Task: estimate the HSE06 hybrid DFT result for a pair made of substitutional Ga and substitutional Au in silicon (charge state 0, S = 1, approximately C_3v symmetry) (remark: the ground state is unsure).
Answer: spin population summed over all Au atoms 0.34 electrons, spin population summed over all Ga atoms 0.02 electrons and spin population summed over all Si atoms 1.64 electrons